Computed values

Crystal & Space group & Method & Remark & ΔH_mix relative to AuHgS (C2/m) and AgHgS (C2/m) [meV per atom] \\
\hline
Ag3AuHg4S4 & P-1 & MACE-MPA-0 (machine-learned potential) & doubtful: the cell and its end members may not have kept one structure & -2.902 \\